Crystal	Symmetry	Case	Functional	Result
InGaAlP3	Imm2	(010) surface, 5.9 Å film	PBEsol	average nearest-neighbor distance 2.389 Å; separation of the film's two opposite outermost atomic planes 4.503 Å; shortest interatomic distance 2.340 Å
CoPd2Ni	Pmmm	(110) surface, 8.5 Å film	PBEsol	average nearest-neighbor distance 2.497 Å; separation of the film's two opposite outermost atomic planes 6.526 Å; shortest interatomic distance 2.392 Å
4H-Au(0001) surface	-	7.2 Å film	PBEsol	average nearest-neighbor distance 2.868 Å; separation of the film's two opposite outermost atomic planes 4.816 Å; shortest interatomic distance 2.868 Å
S2 Se2 Sn1 Ti1	Cm	atomically thin sheet, 1 layer	r2SCAN+D3(BJ)	average nearest-neighbor distance 2.511 Å; thickness excluding van der Waals radii 2.984 Å; lattice constant a 3.566 Å; lattice constant b 6.430 Å
hcp Zn(10-10) surface	-	11.5 Å film	PBE	average nearest-neighbor distance 2.656 Å; separation of the film's two opposite outermost atomic planes 9.708 Å; shortest interatomic distance 2.656 Å
Ge2 Mo1 Si2 W1(100) surface	C2/m	4.0 Å film	PBEsol	average nearest-neighbor distance 2.523 Å; separation of the film's two opposite outermost atomic planes 3.116 Å; shortest interatomic distance 2.504 Å
Ge7 K1 Na1(11-20) surface	P3m1	9.4 Å film	PBE	average nearest-neighbor distance 2.713 Å; separation of the film's two opposite outermost atomic planes 9.585 Å; shortest interatomic distance 2.524 Å
2H graphite (C)	-	atomically thin sheet, 5 layers	rev-vdW-DF2	average nearest-neighbor distance 1.424 Å; thickness excluding van der Waals radii 13.26 Å; avg. interlayer spacing 3.315 Å
Pd	-	(111) slab, about 13 Å thick, with Ru for the outermost Pd	PBEsol	average nearest-neighbor distance 2.672 Å; thickness excluding van der Waals radii 10.99 Å; shortest interatomic distance between a substituted site and the remainder of the film 2.637 Å
Al2Cu	-	(100) film, about 13 Å thick, with Ru for the outermost Cu	PBE	average nearest-neighbor distance 2.585 Å; thickness excluding van der Waals radii 11.48 Å; shortest interatomic distance between a substituted site and the remainder of the film 2.534 Å
B2 Co1 Fe1(100) surface	I-4m2	5.8 Å film	PBEsol	average nearest-neighbor distance 1.910 Å; separation of the film's two opposite outermost atomic planes 4.316 Å; shortest interatomic distance 1.754 Å
BaS2	Cmcm	(001) surface, 9.0 Å film	PBEsol	average nearest-neighbor distance 2.456 Å; separation of the film's two opposite outermost atomic planes 5.974 Å; shortest interatomic distance 2.126 Å
Si2 W1	-	(001) slab, about 12 Å thick, with As for the outermost Si	PBEsol	average nearest-neighbor distance 2.618 Å; thickness excluding van der Waals radii 10.79 Å; shortest interatomic distance between a substituted site and the remainder of the film 2.717 Å
C2 Nb1 Si1(10-10) surface	P6_3mc	8.3 Å film	LDA	average nearest-neighbor distance 1.909 Å; separation of the film's two opposite outermost atomic planes 6.487 Å; shortest interatomic distance 1.808 Å
Al2 Co1 Ni1(110) surface	P4/mmm	6.1 Å film	PBE	average nearest-neighbor distance 2.446 Å; separation of the film's two opposite outermost atomic planes 4.266 Å; shortest interatomic distance 2.398 Å
Cu2 Hg1 Zn1(110) surface	Pmmm	6.4 Å film	PBEsol	average nearest-neighbor distance 2.550 Å; separation of the film's two opposite outermost atomic planes 4.783 Å; shortest interatomic distance 2.451 Å
Cd1 Se1 Te1 Zn1(11-20) surface	P3m1	6.4 Å film	PBEsol	average nearest-neighbor distance 2.493 Å; separation of the film's two opposite outermost atomic planes 4.632 Å; shortest interatomic distance 2.368 Å
Cs2MgCdBr6	P-3m1	(10-10) surface, 19.7 Å film	r2SCAN	average nearest-neighbor distance 2.912 Å; separation of the film's two opposite outermost atomic planes 17.74 Å; shortest interatomic distance 2.667 Å
WMoN2	P3m1	(11-20) surface, 7.3 Å film	PBEsol	average nearest-neighbor distance 1.975 Å; separation of the film's two opposite outermost atomic planes 6.162 Å; shortest interatomic distance 1.921 Å
Ni1 Si1 Ti1(100) surface	P4/nmm	7.2 Å film	PBE	average nearest-neighbor distance 2.402 Å; separation of the film's two opposite outermost atomic planes 5.641 Å; shortest interatomic distance 2.315 Å
Y2Ni2Al	Immm	(100) surface, 4.1 Å film	PBEsol	average nearest-neighbor distance 2.484 Å; separation of the film's two opposite outermost atomic planes 2.498 Å; shortest interatomic distance 2.285 Å
C1 Ge1 Si2(11-20) surface	R3m	10.1 Å film	PBEsol	average nearest-neighbor distance 2.017 Å; separation of the film's two opposite outermost atomic planes 10.24 Å; shortest interatomic distance 1.832 Å
CoFe	P-6m2	(11-20) surface, 7.3 Å film	PBEsol	average nearest-neighbor distance 2.320 Å; separation of the film's two opposite outermost atomic planes 6.779 Å; shortest interatomic distance 2.285 Å
Al1 As3 Ga2	-	(11-20) slab, about 8 Å thick ({110} on the underlying cubic axes), with Sb for the outermost As	PBEsol	average nearest-neighbor distance 2.472 Å; thickness excluding van der Waals radii 7.096 Å; shortest interatomic distance between a substituted site and the remainder of the film 2.578 Å
tetragonal Zr2Fe(101) surface	-	8.3 Å film	r2SCAN	average nearest-neighbor distance 2.527 Å; separation of the film's two opposite outermost atomic planes 6.870 Å; shortest interatomic distance 2.472 Å
Ge1 Si1 Ti1(001) surface	C2/c	6.5 Å film	PBEsol	average nearest-neighbor distance 2.570 Å; separation of the film's two opposite outermost atomic planes 4.666 Å; shortest interatomic distance 2.485 Å
polar orthorhombic ZrO2(100) surface	-	13.1 Å film	PBEsol	average nearest-neighbor distance 2.017 Å; separation of the film's two opposite outermost atomic planes 12.61 Å; shortest interatomic distance 1.977 Å
As1 In4 P2 Sb1(010) surface	Cm	6.6 Å film	PBE	average nearest-neighbor distance 2.620 Å; separation of the film's two opposite outermost atomic planes 5.236 Å; shortest interatomic distance 2.536 Å
zinc blende AlP(110) surface	F-43m	7.8 Å film	PBE	average nearest-neighbor distance 2.346 Å; separation of the film's two opposite outermost atomic planes 6.226 Å; shortest interatomic distance 2.336 Å
Zr2O2STe	P21	(100) surface, 11.6 Å film	LDA	average nearest-neighbor distance 2.240 Å; separation of the film's two opposite outermost atomic planes 10.85 Å; shortest interatomic distance 1.904 Å
Co1 Pt1	-	(001) slab, about 9 Å thick ({10-10} on the underlying hexagonal axes), with Rh for the outermost Pt	PBEsol	average nearest-neighbor distance 2.527 Å; thickness excluding van der Waals radii 7.250 Å; shortest interatomic distance between a substituted site and the remainder of the film 2.477 Å
Ag1 Ca1(001) surface	Cmcm	18.3 Å film	r2SCAN	average nearest-neighbor distance 2.986 Å; separation of the film's two opposite outermost atomic planes 16.15 Å; shortest interatomic distance 2.806 Å